| Crystal | Space group | Method | Result |
|---|---|---|---|
| orthorhombic Ga4 Ir5 Y2 | Fmmm, orthorhombic | r2SCAN meta-GGA | partial DOS of Y 4d states at EF per eV and Y atom 0.49; partial DOS of Ir 5d states at EF per eV and Ir atom 0.56; partial DOS of Ga 4s states at EF per eV and Ga atom 0.036; partial DOS of Ga 4p states at EF per eV and Ga atom 0.28 |
| orthorhombic Fe2 Rb1 Se3 | Cmcm, orthorhombic | r2SCAN+rVV10 | ratio of bulk to shear moduli (K/G) 1.75; longitudinal sound velocity 2.93 km/s; shear wave velocity 1.67 km/s; vm 1.86 km/s; Debye temperature 187 K; minimum lattice thermal conductivity κ_min 0.40 W/m-K |
| NaIn2AlF6 | Fm-3m | r2SCAN shifted to the HSE06 gap | photon energy hν at the 10 per micron onset of direct absorption 4.35 eV; α at 589 nm (direct transitions only) 0.00 per μm; photovoltaic efficiency limit of a 0.5 μm film from direct optical transitions 0.0 % |
| orthorhombic Mg1 Mn1 O4 | C2221, orthorhombic | r2SCAN+U | (ρλ)_max (worst transport axis) 289 ×10⁻¹⁶ Ω m²; current spin polarisation P 100 % |